Relaxed structures from a DFT study of these cases:
- an As dangling bond (backed by two Ga and one In) with added OH near the interface of Al2O3 on In0.5Ga0.5As(110)
- an As dangling bond (backed by two Ga and one In) near the interface of Al2O3 on In0.5Ga0.5As(110)

They can include metastable forms and reference structures, such as a clean host or a free molecule. Learned potentials proposed many of the starting structures, and made any amorphous part.

A periodic cell (Al60As54Ga30H4In24O91, charge -1, net moment 1 μB), relaxed in r2SCAN:
263
Lattice="11.849 0 0 0 12.4576 0 0.4713 -0.3127 30.4117" pbc="T T T"
As 1.717 4.243 0.178
As 1.635 8.353 0.183
As 7.317 8.383 0.19
As 1.686 0.124 0.289
As 7.466 12.254 0.377
As 7.667 4.37 0.475
Ga 3.119 6.33 0.519
Ga 8.817 6.57 0.644
Ga 8.816 10.21 0.701
Ga 9.514 2.699 0.827
Ga 2.724 10.415 0.846
Ga 2.858 2.222 0.886
O 8.507 1.057 1.328
H 9.057 0.595 1.98
In 0.392 4.402 2.434
In 0.213 8.416 2.397
In 0.208 0.109 2.468
As 10.424 6.351 2.531
In 6.049 8.303 2.475
In 5.95 12.372 2.527
As 4.54 2.127 2.65
In 6.062 4.268 2.563
As 4.414 6.282 2.642
As 10.405 10.482 2.577
As 4.377 10.332 2.653
As 10.711 2.327 2.936
As 1.744 0.053 4.631
As 7.662 0.073 4.577
As 7.682 4.233 4.64
Ga 9.059 6.31 4.628
As 1.696 8.35 4.608
As 7.666 8.371 4.577
Ga 9.032 10.451 4.638
Ga 3.12 2.141 4.694
Ga 9.046 2.165 4.746
As 1.802 4.26 4.657
Ga 3.143 6.325 4.719
Ga 3.056 10.411 4.721
In 0.141 0.047 6.697
In 6.087 0.053 6.689
In 0.142 4.186 6.683
In 6.084 4.208 6.724
As 10.386 6.257 6.726
In 0.117 8.34 6.683
In 6.109 8.353 6.69
As 4.493 10.42 6.724
As 10.386 10.429 6.71
As 4.483 2.126 6.765
As 10.388 2.113 6.815
As 4.5 6.293 6.768
As 1.738 0.025 8.784
As 7.658 0.03 8.803
Ga 3.096 2.109 8.826
As 1.726 4.18 8.789
As 7.664 4.17 8.829
Ga 9.037 6.242 8.81
Ga 3.091 6.26 8.788
As 1.724 8.336 8.764
As 7.692 8.328 8.784
Ga 3.107 10.405 8.763
Ga 9.033 10.42 8.774
Ga 9.031 2.099 8.866
As 4.47 6.223 10.832
In 6.074 8.288 10.844
As 4.496 10.375 10.795
As 10.378 10.394 10.842
In 6.055 0.02 10.884
In 11.995 0.009 10.867
As 4.452 2.08 10.914
As 10.384 2.082 10.936
In 6.064 4.148 10.905
In 12 4.143 10.891
As 10.401 6.224 10.895
In 11.989 8.318 10.856
Ga 8.93 10.39 12.845
As 1.773 -0.053 12.93
Ga 3.119 6.208 12.878
As 1.767 8.294 12.913
Ga 3.171 10.356 12.854
As 7.599 0.024 13.002
Ga 3.128 2.038 13.021
Ga 8.993 2.066 12.992
As 1.777 4.123 12.96
As 7.622 4.148 13.026
Ga 9.019 6.208 12.964
As 7.633 8.264 12.95
In 11.859 -0.101 14.862
As 10.267 10.305 14.862
As 4.593 10.409 14.859
As 10.459 2.058 14.994
In 12.05 4.109 15.043
As 4.385 6.18 14.984
As 10.454 6.192 15.007
In 6.011 8.228 15.027
In 11.965 8.354 14.956
In 6.009 4.102 15.131
As 4.459 2.013 15.165
In 6.244 0.011 15.296
Ga 2.618 6.451 16.69
Ga 3.065 10.341 16.736
As 1.611 -0.095 16.917
Ga 8.906 10.258 16.92
Ga 2.799 2.022 17.025
As 7.921 3.832 16.988
Ga 9.025 6.017 17.005
As 7.567 8.05 17.159
As 1.427 8.51 17.155
Ga 9.595 1.76 17.311
As 1.5 4.253 17.326
As 7.804 -0.021 17.44
H 4.048 10.502 17.967
H 7.16 4.002 18.288
O 3.584 6.589 18.33
O 10.311 9.949 18.276
O 10.824 2.781 18.459
O 3.386 1.403 18.902
O 9.969 5.506 18.861
O 10.449 0.444 19.038
O 4.965 4.005 19.139
Al 11.336 4.401 19.11
Al 10.957 11.3 19.205
Al 2.084 0.095 19.286
Al 3.771 5.223 19.399
Al 3.843 7.787 19.59
Al 7.016 8.389 19.609
O 5.136 8.972 19.571
Al 9.719 9.047 19.706
O 8.027 9.818 19.668
O 0.768 11.132 19.717
O 8.737 7.606 19.873
Al 11.147 1.775 19.975
Al 4.007 2.624 20.004
O 6.248 11.508 20.061
O 2.756 4.024 20.235
O 3.171 11.219 20.24
O 1.086 1.311 20.274
Al 8.978 5.972 20.251
O 2.273 8.299 20.35
Al 4.831 10.562 20.324
O 5.92 2.232 20.408
Al 6.228 3.948 20.396
O 0.682 5.631 20.404
O 7.328 5.325 20.534
O 4.495 6.435 20.531
Al 1.855 10.046 20.519
O 11.268 8.481 20.637
O 10.909 3.549 20.746
Al 6.294 0.611 20.769
O 10.047 10.685 20.753
Al 8.073 11.136 20.759
Al 0.761 7.329 20.893
O 8.024 0.457 21.122
O 6.665 7.881 21.38
Al 1.636 4.545 21.499
Al 5.914 6.251 21.609
O 10.64 1.13 21.699
O 3.525 2.081 21.682
Al 1.832 1.719 21.808
O 5.423 4.428 21.915
O 9.796 5.867 21.871
Al 11.153 9.884 21.962
O 5.216 0.342 22.079
O 1.159 9.895 22.136
O 4.953 10.126 22.096
Al 8.983 1.338 22.256
Al 10.17 4.132 22.252
O 7.734 10.405 22.379
O 1.108 3.135 22.526
Al 6.421 9.187 22.54
O 8.706 3.075 22.61
O 2.603 5.371 22.712
O 0.54 7.003 22.7
O 1.377 0.428 22.956
Al 4.794 1.893 23.015
Al 10.601 7.076 23.005
Al 11.429 0.352 23.076
O 5.178 6.516 23.179
O 10.388 8.803 23.151
Al 4.301 4.951 23.346
O 11.006 11.165 23.289
Al 4.732 11.539 23.252
O 8.912 0.361 23.733
O 11.095 4.319 23.725
Al 1.943 9.583 23.697
O 2.868 8.098 23.804
O 6.425 1.887 23.899
Al 1.935 6.542 23.916
Al 7.941 11.301 23.931
O 4.042 0.658 24.149
Al 7.565 3.224 24.127
O 4.242 3.341 24.053
O 3.178 10.811 24.113
O 6.098 8.669 24.171
O 6.252 11.631 24.183
Al 0.425 2.919 24.315
O 11.144 1.482 24.388
Al 4.495 7.571 24.401
Al 2.304 0.498 24.484
O 6.88 4.679 24.65
O 10.091 6.644 24.621
Al 10.694 9.95 24.585
O 3.563 5.945 24.909
O 0.663 9.568 24.877
O 8.842 10.18 24.928
O 2.025 2.17 24.956
Al 6.012 0.586 25.313
Al 9.449 1.191 25.288
Al 11.199 5.264 25.272
O 8.79 2.851 25.358
O 0.876 6.323 25.385
Al 3.655 2.714 25.59
O 12.055 3.775 25.86
Al 6.522 8.423 25.887
O 7.714 0.42 26.02
Al 3.282 10.96 25.957
O 2.003 12.178 26.017
O 7.489 6.928 26.062
O 4.8 8.063 26.12
Al 9.239 6.958 26.157
O 4.9 11.388 26.246
O 4.998 1.748 26.333
Al 6.815 5.227 26.289
O 10.76 10.226 26.355
Al 3.741 5.524 26.646
O 2.941 3.908 26.747
Al 0.651 9.829 26.739
O 10.175 5.593 26.768
O 2.513 9.592 26.752
Al 8.946 10.017 26.752
O 10.06 1.383 26.921
O 7.098 9.745 26.886
O 5.333 5.334 27.078
Al 1.15 6.729 27.141
Al 8.967 2.974 27.175
Al 1.263 3.581 27.269
O 9.411 8.3 27.271
O 2.868 6.877 27.439
O 7.706 4.244 27.484
Al 3.714 8.481 27.504
O 12.115 8.182 27.57
Al 5.72 10.672 27.638
Al 1.705 0.237 27.834
Al 7.915 0.269 27.838
O 0.896 1.906 27.849
O 0.572 11.264 27.927
O 9.067 11.368 27.902
O 0.702 5.197 27.959
Al 4.927 1.163 28.08
O 6.212 -0.179 28.233
O 3.363 0.483 28.169
O 8.013 1.95 28.326
O 10.371 3.456 28.307
Al 11.03 1.763 28.364
Al 10.814 5.147 28.368
O 4.709 9.526 28.441
Al 10.625 8.192 28.616
Al 10.752 11.332 28.673
Al 6.925 3.277 28.879
O 5.397 2.514 29.048
O 10.813 0.435 29.417
O 10.462 6.556 29.354
O 10.552 9.731 29.474
H 4.688 6.064 29.808

A periodic cell (Al60As54Ga30H4In24O91), relaxed in r2SCAN:
263
Lattice="11.849 0 0 0 12.4576 0 0.4713 -0.3127 30.4117" pbc="T T T"
As 1.702 4.228 0.152
As 1.617 8.341 0.164
As 7.296 8.33 0.162
As 1.68 0.109 0.263
As 7.41 12.207 0.357
As 7.597 4.42 0.463
Ga 3.101 6.321 0.494
Ga 8.877 6.606 0.654
Ga 8.782 10.171 0.665
Ga 2.729 10.398 0.807
Ga 2.85 2.207 0.857
O 8.544 0.944 1.321
Ga 9.09 2.766 1.278
H 9.237 0.436 1.782
In 0.205 0.072 2.432
In 0.42 4.444 2.417
In 0.213 8.437 2.385
As 10.429 6.362 2.549
In 6.047 8.3 2.467
In 5.934 12.35 2.539
As 4.518 2.106 2.631
In 5.991 4.271 2.627
As 4.383 6.298 2.628
As 4.359 10.316 2.633
As 10.361 10.48 2.551
As 10.725 2.351 2.931
As 1.71 0.06 4.614
As 7.645 0.073 4.573
As 7.667 4.238 4.649
Ga 9.042 6.322 4.642
As 1.672 8.353 4.602
As 7.646 8.375 4.572
Ga 9.016 10.453 4.638
Ga 3.103 2.136 4.685
As 1.787 4.258 4.652
Ga 3.123 6.33 4.719
Ga 3.034 10.412 4.703
Ga 9.018 2.16 4.775
In 0.125 0.039 6.701
In 6.068 0.055 6.693
In 0.129 4.197 6.689
In 6.053 4.208 6.739
As 10.369 6.261 6.725
In 11.95 8.344 6.688
In 6.085 8.361 6.69
As 4.467 10.428 6.704
As 10.366 10.429 6.702
As 4.459 2.123 6.753
As 10.383 2.117 6.808
As 4.478 6.299 6.76
As 1.721 0.025 8.779
As 7.638 0.029 8.798
Ga 3.075 2.109 8.824
As 1.71 4.182 8.786
As 7.645 4.173 8.825
Ga 9.015 6.246 8.813
Ga 3.072 6.264 8.789
As 1.707 8.339 8.76
As 7.669 8.331 8.776
Ga 3.09 10.407 8.758
Ga 9.013 10.42 8.774
Ga 9.005 2.099 8.86
As 4.453 6.224 10.825
In 6.055 8.289 10.845
As 4.479 10.377 10.783
As 10.36 10.394 10.833
In 6.035 0.021 10.887
In 11.975 0.009 10.866
As 4.433 2.081 10.904
As 10.365 2.083 10.919
In 6.043 4.149 10.908
In 11.98 4.145 10.891
As 10.382 6.226 10.887
In 11.971 8.319 10.858
Ga 3.154 10.357 12.847
Ga 8.911 10.39 12.842
As 1.755 -0.053 12.922
Ga 3.1 6.208 12.873
As 1.751 8.295 12.907
As 7.616 8.263 12.944
As 7.583 0.023 12.996
Ga 3.109 2.037 13.016
Ga 8.974 2.065 12.982
As 1.76 4.123 12.952
As 7.605 4.147 13.018
Ga 9 6.207 12.961
As 4.578 10.407 14.848
In 11.842 -0.103 14.858
As 10.251 10.304 14.853
As 10.443 2.057 14.979
In 12.033 4.108 15.038
As 4.369 6.177 14.976
As 10.438 6.19 14.997
In 5.994 8.226 15.024
In 11.947 8.352 14.952
In 5.993 4.101 15.127
As 4.444 2.011 15.152
In 6.226 0.009 15.293
Ga 2.602 6.448 16.685
Ga 3.048 10.334 16.726
As 1.598 -0.1 16.905
Ga 8.893 10.254 16.915
Ga 2.785 2.017 17.015
As 7.908 3.83 16.978
Ga 9.011 6.015 16.998
As 7.555 8.048 17.15
As 1.41 8.505 17.148
Ga 9.578 1.757 17.299
As 1.487 4.248 17.317
As 7.791 -0.024 17.432
H 4.032 10.489 17.956
H 7.147 4.001 18.277
O 3.574 6.585 18.322
O 10.303 9.942 18.265
O 10.807 2.774 18.446
O 3.378 1.398 18.887
O 9.961 5.501 18.852
O 10.439 0.435 19.028
O 4.959 4.001 19.127
Al 11.325 4.392 19.095
Al 10.952 11.293 19.194
Al 2.078 0.088 19.274
Al 3.765 5.218 19.389
Al 3.838 7.781 19.583
Al 7.009 8.386 19.599
O 5.129 8.968 19.566
Al 9.713 9.041 19.697
O 8.022 9.814 19.659
O 0.765 11.127 19.704
O 8.73 7.601 19.861
Al 11.14 1.767 19.96
Al 4.001 2.619 19.988
O 6.242 11.501 20.054
O 2.753 4.018 20.226
Al 8.974 5.969 20.245
O 3.167 11.215 20.234
O 1.079 1.305 20.26
O 2.268 8.295 20.343
Al 4.826 10.556 20.321
O 5.914 2.229 20.397
Al 6.222 3.945 20.383
O 0.679 5.629 20.403
O 7.324 5.32 20.528
O 4.492 6.428 20.522
Al 1.849 10.042 20.509
O 11.26 8.474 20.634
O 10.907 3.543 20.734
O 10.042 10.678 20.745
Al 8.071 11.131 20.749
Al 6.292 0.608 20.753
Al 0.756 7.325 20.889
O 8.021 0.454 21.109
O 6.662 7.878 21.371
Al 1.634 4.541 21.491
Al 5.913 6.247 21.596
O 10.636 1.126 21.687
O 3.521 2.07 21.667
Al 1.828 1.713 21.792
O 5.422 4.421 21.907
O 9.793 5.863 21.869
Al 11.144 9.875 21.954
O 5.226 0.342 22.075
O 1.151 9.89 22.125
O 4.954 10.124 22.095
Al 8.979 1.337 22.241
Al 10.175 4.128 22.239
O 7.732 10.401 22.372
O 1.108 3.129 22.518
Al 6.422 9.18 22.532
O 8.709 3.074 22.607
O 2.6 5.366 22.709
O 0.539 7.003 22.701
O 1.374 0.423 22.944
Al 4.794 1.895 22.994
Al 10.599 7.068 23.005
Al 11.427 0.344 23.059
O 5.178 6.512 23.168
O 10.383 8.795 23.151
Al 4.738 11.54 23.246
Al 4.301 4.948 23.333
O 10.999 11.159 23.282
O 8.904 0.364 23.721
O 11.098 4.313 23.717
Al 1.94 9.578 23.68
O 2.869 8.096 23.805
O 6.428 1.896 23.891
Al 1.934 6.538 23.908
Al 7.942 11.296 23.92
O 4.242 3.336 24.039
O 4.048 0.662 24.143
Al 7.57 3.235 24.117
O 3.169 10.817 24.097
O 6.105 8.663 24.167
O 6.255 11.635 24.187
Al 0.426 2.909 24.298
O 11.139 1.477 24.372
Al 4.5 7.566 24.393
Al 2.308 0.483 24.466
O 10.098 6.634 24.631
Al 10.692 9.944 24.576
O 6.873 4.678 24.658
O 3.573 5.941 24.906
O 0.667 9.57 24.87
O 8.84 10.183 24.929
O 2.022 2.156 24.951
Al 6.033 0.614 25.28
Al 9.45 1.204 25.262
Al 11.198 5.25 25.266
O 8.789 2.863 25.359
O 0.88 6.306 25.383
Al 3.658 2.698 25.568
O 12.045 3.755 25.856
Al 6.53 8.416 25.881
Al 3.276 10.937 25.939
O 7.72 0.435 26.011
O 2.005 12.166 26.006
O 7.492 6.918 26.071
O 4.808 8.054 26.118
Al 9.242 6.939 26.165
O 4.888 11.347 26.247
O 5.001 1.734 26.326
Al 6.815 5.222 26.296
O 10.759 10.2 26.349
Al 3.755 5.516 26.637
O 2.954 3.898 26.73
Al 0.648 9.82 26.731
O 10.163 5.551 26.773
O 2.508 9.58 26.756
Al 8.955 10.008 26.75
O 10.072 1.404 26.894
O 7.107 9.731 26.893
O 5.339 5.315 27.101
Al 1.16 6.718 27.132
Al 8.98 2.969 27.181
Al 1.28 3.572 27.239
O 9.414 8.283 27.279
O 2.876 6.864 27.438
O 7.708 4.23 27.498
Al 3.719 8.47 27.497
O 12.121 8.169 27.57
Al 5.714 10.647 27.632
Al 1.712 0.223 27.799
Al 7.908 0.255 27.815
O 0.917 1.898 27.825
O 0.71 5.18 27.947
O 0.557 11.27 27.919
O 9.081 11.376 27.894
Al 4.923 1.13 28.062
O 6.213 -0.202 28.222
O 3.362 0.456 28.176
Al 11.056 1.744 28.31
O 8.021 1.931 28.325
O 10.379 3.424 28.398
Al 10.829 5.125 28.369
O 4.712 9.502 28.456
Al 10.636 8.189 28.61
Al 10.754 11.355 28.692
Al 6.906 3.234 28.839
O 5.386 2.478 29.045
O 10.811 0.476 29.422
O 10.477 6.542 29.356
O 10.544 9.734 29.472
H 4.688 6.043 29.802

A periodic cell (Al60As54Ga30H4In24O91), relaxed in r2SCAN:
263
Lattice="11.849 0 0 0 12.4576 0 0.4713 -0.3127 30.4117" pbc="T T T"
As 1.707 4.097 0.129
As 1.625 8.183 0.162
As 7.341 8.197 0.18
As 1.676 12.407 0.282
As 7.858 4.183 0.418
As 7.281 11.923 0.446
Ga 3.132 6.17 0.475
Ga 9.394 2.218 0.721
Ga 8.917 6.464 0.666
Ga 8.807 10.05 0.773
Ga 2.729 10.242 0.798
Ga 2.823 2.061 0.859
O 8.229 0.859 1.351
H 8.472 0.579 2.254
In 0.381 4.243 2.384
In 0.261 8.265 2.411
In 6.149 4.07 2.498
In 6.065 8.125 2.466
In 0.236 12.35 2.479
As 4.54 1.977 2.599
As 4.459 6.073 2.579
As 10.468 6.215 2.554
As 10.424 10.296 2.6
In 5.818 12.147 2.626
As 10.71 2.123 2.738
As 4.315 10.089 2.657
As 1.784 4.098 4.61
As 7.702 4.093 4.612
Ga 9.068 6.179 4.629
As 1.713 8.165 4.617
As 7.663 8.229 4.572
Ga 9.041 10.296 4.648
As 1.763 12.36 4.627
As 7.673 12.383 4.555
Ga 3.129 2.004 4.662
Ga 9.068 2.035 4.661
Ga 3.171 6.14 4.67
Ga 3.038 10.236 4.739
In 6.085 -0.061 6.684
As 4.481 2.008 6.735
As 10.403 1.989 6.734
In 0.151 4.07 6.666
In 6.095 4.078 6.705
As 10.383 6.129 6.722
As 4.502 6.155 6.733
In 0.121 8.2 6.686
In 6.104 8.221 6.687
As 4.501 10.297 6.713
As 10.399 10.299 6.703
In 0.151 12.375 6.69
As 1.741 -0.074 8.773
As 7.665 -0.072 8.78
Ga 3.095 2.01 8.808
Ga 9.033 2 8.81
As 1.726 4.08 8.771
As 7.667 4.067 8.807
Ga 9.034 6.141 8.808
Ga 3.095 6.156 8.768
As 1.733 8.235 8.753
As 7.688 8.225 8.774
Ga 3.112 10.308 8.758
Ga 9.037 10.313 8.765
As 4.472 6.145 10.811
In 6.071 8.213 10.84
In 11.99 8.24 10.845
As 4.497 10.303 10.786
As 10.378 10.316 10.828
In 6.055 -0.051 10.868
In 11.992 -0.066 10.858
As 4.447 2.006 10.892
As 10.38 2.006 10.891
In 6.062 4.068 10.89
In 11.997 4.067 10.878
As 10.399 6.148 10.884
Ga 3.167 10.306 12.848
Ga 8.923 10.34 12.832
As 1.768 -0.103 12.919
As 1.771 4.074 12.947
Ga 3.118 6.155 12.863
As 1.766 8.241 12.898
As 7.628 8.214 12.943
As 7.596 -0.026 12.983
Ga 3.121 1.989 13.005
Ga 8.991 2.016 12.966
As 7.617 4.095 13.007
Ga 9.009 6.155 12.952
As 10.264 10.28 14.844
In 11.855 -0.124 14.854
In 11.945 8.316 14.928
As 4.578 10.379 14.859
As 10.454 2.034 14.978
In 12.043 4.088 15.035
As 4.383 6.152 14.973
As 10.434 6.16 14.995
In 6.005 8.204 15.024
As 4.455 1.99 15.144
In 6.01 4.075 15.122
In 6.232 -0.016 15.278
Ga 2.613 6.46 16.675
Ga 3.028 10.322 16.726
As 1.609 -0.087 16.91
Ga 8.904 10.261 16.901
Ga 2.796 2.034 17.006
As 7.918 3.825 16.985
Ga 9.009 6.02 17.004
As 1.386 8.496 17.133
As 7.561 8.058 17.159
Ga 9.593 1.754 17.308
As 1.499 4.265 17.316
As 7.795 -0.027 17.415
H 3.993 10.452 17.972
H 7.154 3.976 18.287
O 3.577 6.638 18.319
O 10.308 9.984 18.267
O 10.808 2.822 18.447
O 3.383 1.444 18.891
O 9.959 5.544 18.854
O 10.449 0.489 19.008
O 4.957 4.059 19.13
Al 11.328 4.439 19.09
Al 10.954 11.342 19.183
Al 2.082 0.138 19.276
Al 3.765 5.278 19.392
Al 3.837 7.84 19.575
Al 7.012 8.434 19.606
O 5.137 9.021 19.575
Al 9.712 9.096 19.701
O 8.019 9.865 19.664
O 0.761 11.18 19.712
O 8.735 7.655 19.871
Al 11.149 1.821 19.953
Al 3.998 2.677 19.985
O 6.237 11.559 20.059
O 2.752 4.078 20.231
Al 8.975 6.021 20.246
O 3.169 11.272 20.239
O 1.084 1.358 20.262
O 2.269 8.358 20.341
Al 4.825 10.608 20.327
O 5.91 2.291 20.408
Al 6.219 4.008 20.387
O 0.683 5.695 20.405
O 7.322 5.38 20.529
O 4.49 6.491 20.524
Al 1.851 10.101 20.517
O 11.259 8.537 20.642
O 10.923 3.601 20.736
O 10.038 10.743 20.74
Al 8.065 11.19 20.746
Al 6.286 0.667 20.755
Al 0.757 7.389 20.89
O 8.019 0.517 21.095
O 6.666 7.938 21.383
Al 1.632 4.606 21.493
Al 5.91 6.312 21.603
O 10.64 1.18 21.673
O 3.52 2.135 21.668
Al 1.83 1.776 21.794
O 5.42 4.49 21.913
O 9.798 5.924 21.868
Al 11.141 9.945 21.952
O 5.221 0.405 22.079
O 1.148 9.956 22.132
O 4.945 10.183 22.104
Al 8.982 1.398 22.223
Al 10.186 4.192 22.239
O 7.723 10.473 22.377
O 1.111 3.192 22.525
Al 6.42 9.244 22.539
O 8.718 3.135 22.596
O 2.591 5.438 22.714
O 0.537 7.076 22.704
O 1.38 0.489 22.951
Al 4.79 1.967 22.991
Al 10.595 7.143 23
Al 11.434 0.411 23.051
O 5.168 6.587 23.172
O 10.38 8.871 23.153
Al 4.728 11.604 23.246
Al 4.29 5.023 23.333
O 10.998 11.23 23.281
O 8.903 0.426 23.703
O 11.102 4.385 23.723
Al 1.923 9.652 23.692
O 2.862 8.177 23.816
O 6.425 1.971 23.883
Al 1.93 6.616 23.916
Al 7.928 11.368 23.929
O 4.236 3.411 24.039
O 4.05 0.731 24.148
Al 7.575 3.305 24.1
O 3.15 10.896 24.112
O 6.102 8.735 24.176
O 6.237 11.696 24.194
Al 0.431 2.983 24.305
O 11.143 1.549 24.36
Al 4.495 7.646 24.401
Al 2.31 0.546 24.479
O 6.908 4.759 24.645
O 10.096 6.717 24.627
Al 10.683 10.019 24.576
O 3.561 6.023 24.907
O 0.663 9.659 24.894
O 8.825 10.253 24.939
O 2.022 2.22 24.963
Al 9.461 1.261 25.235
Al 6.013 0.691 25.264
O 8.796 2.915 25.339
Al 11.202 5.335 25.267
O 0.874 6.398 25.395
Al 3.654 2.78 25.57
O 12.057 3.837 25.862
Al 6.521 8.514 25.896
O 1.992 -0.223 26.03
O 7.714 0.484 25.971
Al 3.257 10.997 25.951
O 7.494 7.016 26.072
O 4.786 8.175 26.124
Al 9.245 7.04 26.164
O 4.997 1.813 26.317
Al 6.826 5.311 26.28
O 10.742 10.305 26.341
O 4.863 11.41 26.269
Al 3.747 5.603 26.637
O 2.958 3.979 26.735
O 10.167 5.651 26.766
O 2.468 9.694 26.831
Al 0.606 9.941 26.764
Al 8.958 10.102 26.771
O 10.076 1.43 26.873
O 7.103 9.829 26.918
Al 8.964 3.044 27.144
O 5.342 5.429 27.062
Al 1.148 6.822 27.148
Al 1.287 3.665 27.259
O 9.416 8.377 27.296
O 2.869 6.955 27.433
O 7.71 4.305 27.476
Al 3.703 8.561 27.52
O 12.108 8.278 27.591
Al 5.698 10.733 27.659
Al 1.714 0.322 27.801
Al 7.877 0.329 27.759
O 0.902 1.975 27.83
O 9.077 11.482 27.935
O 0.714 5.269 27.955
O 0.436 11.477 27.968
Al 4.922 1.245 28.063
O 6.199 -0.098 28.207
O 3.345 0.608 28.208
Al 11.046 1.85 28.25
O 8.027 1.987 28.277
O 10.379 3.508 28.318
Al 10.827 5.212 28.354
O 4.705 9.579 28.487
Al 10.626 8.269 28.643
Al 10.675 11.485 28.827
Al 6.951 3.315 28.854
O 5.418 2.587 29.026
O 10.497 6.609 29.358
O 10.541 9.821 29.511
O 10.628 0.742 29.556
H 4.685 5.899 29.752
